Computed values

* zinc-blende magnesium telluride, -1.2% [001] uniaxial strain: PBEsol on HSE06 bands+SOC electron mobility at 300 K (mean over directions) 435.1 cm²/(V s), electron mobility at 300 K (along the stress) 431.9 cm²/(V s), electron mobility at 300 K (across the stress, on average) 436.7 cm²/(V s), hole mobility at 300 K (mean over directions) 33.41 cm²/(V s), hole mobility at 300 K (along the stress) 36.63 cm²/(V s), hole mobility at 300 K (across the stress, on average) 31.79 cm²/(V s)
* MgZnS<sub>2</sub> (No. 115), (001) biaxial strain, ε = +2%: PBEsol on HSE06 bands+SOC (remark: doubtful) electron mobility at 300 K (mean over directions) 290.7 cm²/(V s), electron mobility at 300 K (in the strained plane, on average) 294.9 cm²/(V s), electron mobility at 300 K (normal to the strained plane) 282.3 cm²/(V s), hole mobility at 300 K (mean over directions) 26.61 cm²/(V s), hole mobility at 300 K (in the strained plane, on average) 22.92 cm²/(V s), hole mobility at 300 K (normal to the strained plane) 33.99 cm²/(V s)
* MgZrIrIn (F-43m), -1.5% biaxial strain in the (001) plane: PBEsol on HSE06 bands+SOC electron mobility at 300 K (mean over directions) 40.73 cm²/(V s), electron mobility at 300 K (in the strained plane, on average) 43.41 cm²/(V s), electron mobility at 300 K (normal to the strained plane) 35.35 cm²/(V s), hole mobility at 300 K (mean over directions) 99.42 cm²/(V s), hole mobility at 300 K (in the strained plane, on average) 105.2 cm²/(V s), hole mobility at 300 K (normal to the strained plane) 87.95 cm²/(V s)
* Cd<sub>3</sub>ZnSe<sub>4</sub> (No. 215): PBEsol on HSE06 bands+SOC electron mobility at 300 K (mean over directions) 764.0 cm²/(V s), hole mobility at 300 K (mean over directions) 42.67 cm²/(V s)